Simulation summary

r2SCAN predicts that cubic Fe₃Si (Fm3̄m, No. 225) has a mean energy of a set of vacancies of 0.74 eV.
r2SCAN gives rhombohedral Y₂Ni₁₆Zn (R3m, No. 160) a mean energy of a set of vacancies of 1.27 eV.
r2SCAN gives B2 FeCo (Pm3̄m, No. 221) a mean energy of a set of vacancies of 1.99 eV.
r2SCAN gives hexagonal TiReSi (P6̄2m, No. 189) a mean energy of a set of vacancies of 2.81 eV.
r2SCAN predicts that hexagonal CuSb (P6₃/mmc, No. 194) has a mean energy of a set of vacancies of 0.55 eV.
r2SCAN gives tetragonal SrGa₂Al₂ (I4/mmm, No. 139) a mean energy of a set of vacancies of 0.97 eV.
r2SCAN predicts that monoclinic AcNiSn (P2₁/c, No. 14) has a mean energy of a set of vacancies of 1.35 eV.
r2SCAN gives orthorhombic LaNiZn (Pnma, No. 62) a mean energy of a set of vacancies of 1.14 eV.
r2SCAN gives monoclinic Fe₅CoAl₆ (P2/m, No. 10) a mean energy of a set of vacancies of 0.63 eV.
r2SCAN predicts that tetragonal Nb₄WSi₃ (I4/mcm, No. 140) has a mean energy of a set of vacancies of 1.82 eV.
r2SCAN predicts that tetragonal ScMnAl₄ (I4/mmm, No. 139) has a mean energy of a set of vacancies of 1.42 eV.
r2SCAN gives BaMg10Al2 (Fmmm) a mean energy of a set of vacancies of 0.97 eV.
r2SCAN gives Sc3IrSi3 (Pnma) a mean energy of a set of vacancies of 2.05 eV.
PBEsol predicts that trigonal Pr₂CuGa₃ (P3m1, No. 156) has a mean energy of a set of vacancies of 1.72 eV.
r2SCAN gives monoclinic Y₁₃Mg₂ (C2/m, No. 12) a mean energy of a set of vacancies of 1.68 eV.
r2SCAN predicts that orthorhombic ScZr₂Sn (Cmcm, No. 63) has a mean energy of a set of vacancies of 2.50 eV.
r2SCAN predicts that orthorhombic ordered TiSn₀.₅Si₁.₅ (C222₁, No. 20) has a mean energy of a set of vacancies of 1.74 eV.
r2SCAN gives orthorhombic YPd₂Si (Pnma, No. 62) a mean energy of a set of vacancies of 1.50 eV.
r2SCAN predicts that orthorhombic YNiSi₂ (Cmcm, No. 63) has a mean energy of a set of vacancies of 1.80 eV.
r2SCAN gives tetragonal Sc₃Si₂ (P4/mbm, No. 127) a mean energy of a set of vacancies of 1.79 eV.
r2SCAN gives tetragonal FeGaSi (I4mm, No. 107) a mean energy of a set of vacancies of 0.77 eV.
r2SCAN gives tetragonal Zr₂Si (I4/mcm, No. 140) a mean energy of a set of vacancies of 3.40 eV.
r2SCAN gives orthorhombic Ti₂Ge₃ (Cmce, No. 64) a mean energy of a set of vacancies of 1.40 eV.
r2SCAN predicts that tetragonal Ni₅InAl₂ (I4/mmm, No. 139) has a mean energy of a set of vacancies of 0.93 eV.
r2SCAN gives tetragonal Gd₂MgIr₂ (P4/mbm, No. 127) a mean energy of a set of vacancies of 1.09 eV.
r2SCAN gives CuAl2-type FeSn₂ a mean energy of a set of vacancies of 1.13 eV.
r2SCAN gives hexagonal YMgIn (P6̄2m, No. 189) a mean energy of a set of vacancies of 1.77 eV.
r2SCAN gives Pm3Al (P63/mmc) a mean energy of a set of vacancies of 1.22 eV.
r2SCAN predicts that full-Heusler Co₂MnAl has a mean energy of a set of vacancies of 1.66 eV.
r2SCAN predicts that cubic Mn₂Al₃ (P4₁32, No. 213) has a mean energy of a set of vacancies of 0.64 eV.
r2SCAN predicts that rhombohedral Fe₁₂GaSi₃ (R3̄m, No. 166) has a mean energy of a set of vacancies of 0.62 eV.
r2SCAN gives cubic Nb₆IrAu (Pm3̄, No. 200) a mean energy of a set of vacancies of 2.83 eV.